Simulation summary

a substrate-free Hf$_{0.5}$Zr$_{0.5}$O$_2$ film 5 cation layers thick, cut parallel to the (101) plane of the non-polar Pbcn crystal (indices defined for lattice constants 4.9, 5.7, 5.2 Å, hafnium and zirconium occupying alternate planes, nothing adsorbed) was studied in r2SCAN+rVV10 (remark: not checked against measurements; it may have no barrier to the lower form; only metastable), where its surface energy (mean of both faces) equals 1.9 J m-2, its E − E(bulk monoclinic P21/c) equals 1082.1 meV per cation, its ΔE above the lowest-energy configuration found for the same film equals 12 meV per cation and its magnitude of the vacuum-level offset between the two faces equals 0.37 eV.